{"compound": "bare Co(0001) slab", "system": "surface Co atom (bonded to 9 Co, and to F of the adsorbate; 0.1 Å above the adsorbate-free surface's top heavy atom; one of 3 alike) beside reacted CF2 (split into CF (on Co) and F (on Co)), coverage 1.19 per nm²", "method": "r2SCAN ΔSCF on r2SCAN+rVV10 geometries", "remark": "its lab check passed, but had no case like this; other products may be lower; about the mean of a spin-split line", "Co 2p3/2 binding energy shift relative to the substrate peak [eV]": -0.05, "ΔBE_initial(Co 2p3/2) vs. substrate peak [eV]": -0.09, "screening component of the substrate-referenced cobalt 2p3/2 binding-energy shift [eV]": 0.04}
{"compound": "bare CoSi2(111), ending in a Si-Co-Si trilayer", "system": "surface Co atom (bonded to 7 Si, and to Cl and Mo of the adsorbate; 0.4 Å below the adsorbate-free surface's top heavy atom) beside reacted MoOCl4 (split into Cl2MoO (on Co and Si), Cl (on Si) and Cl (on Co and Si)), coverage 0.91 per nm²", "method": "PBEsol ΔSCF on r2SCAN+rVV10 geometries", "remark": "its lab check passed, but had no case like this; other products may be lower", "Co 2p3/2 binding energy shift relative to the substrate peak [eV]": -0.09}
{"compound": "bare Pt(111)", "system": "Co atom (in C12H9Co2O6; bonded to 4 C; one of 2 alike) of reacted dicobalt hexacarbonyl tert-butylacetylene (split into C12H9Co2O6 (on Pt) and H (on Pt)), coverage 0.94 per nm²", "method": "r2SCAN ΔSCF on r2SCAN+rVV10 geometries", "remark": "not checked against measurements; other products may be lower; less sure for a transition metal in a compound", "core-level Co 2p3/2 binding-energy shift (relative to Co bonded to 5 C and Co in gaseous CCTBA, after adding the adsorbate-free surface's work function) [eV]": -1.98, "initial-state part of the Co 2p3/2 shift (relative to Co bonded to 5 C and Co in gaseous CCTBA, after adding the adsorbate-free surface's work function) [eV]": 0.24, "final-state (screening) part of the Co 2p3/2 shift (relative to Co bonded to 5 C and Co in gaseous CCTBA, after adding the adsorbate-free surface's work function) [eV]": -2.22}
{"compound": "clean GaAs(110)", "system": "Co atom (bonded to 7 C, and to Ga of the surface) of intact adsorbed CoCp(CO)2, coverage 0.74 per nm²", "method": "r2SCAN ΔSCF on r2SCAN+rVV10 geometries", "remark": "not checked against measurements; less sure, as electrons probably drifted into a level that the hole pulls down; less sure for a transition metal in a compound", "ΔEB(Co 2p3/2) w.r.t. Co bonded to 7 C in gas-phase CpCo(CO)2 [eV]": -0.51, "final-state (screening) part of the Co 2p3/2 shift (relative to Co bonded to 7 C in gaseous CoCp(CO)2) [eV]": -2.22}
{"compound": "Ir(111)-(2×2) with 0.25 ML of O in fcc sites", "system": "Co atom (bonded to 3 C and N, and to 2 Ir of the surface) of intact adsorbed Co(CO)3(NO), coverage 0.98 per nm²", "method": "r2SCAN ΔSCF on r2SCAN+rVV10 geometries", "remark": "not checked against measurements; partly dissociated, with a bond stretched by over 18%; at best metastable, as a reacted form is lower; less sure for a transition metal in a compound", "EB(Co 2p3/2) + φ(adsorbate-free surface) − EB(Co 2p3/2 of gaseous Co(CO)3(NO), site bonded to N and 3 C) [eV]": -2.59, "initial-state part of the Co 2p3/2 shift (relative to Co bonded to N and 3 C in gaseous Co(CO)3(NO), after adding the adsorbate-free surface's work function) [eV]": 0.35, "final-state (screening) part of the Co 2p3/2 shift (relative to Co bonded to N and 3 C in gaseous Co(CO)3(NO), after adding the adsorbate-free surface's work function) [eV]": -2.94}
{"compound": "bare RuAl(110)", "system": "Co atom (bonded to 4 C and Co, and to 2 Al of the surface) of intact adsorbed dicobalt hexacarbonyl tert-butylacetylene, coverage 1.00 per nm²", "method": "RPBE ΔSCF on r2SCAN+rVV10 geometries", "remark": "not checked against measurements; partly dissociated, with a bond stretched by over 18%; at best metastable, as a reacted form is lower; less sure for a transition metal in a compound", "core-level Co 2p3/2 binding-energy shift (relative to Co bonded to 5 C and Co in gaseous CCTBA, after adding the adsorbate-free surface's work function) [eV]": -3.28}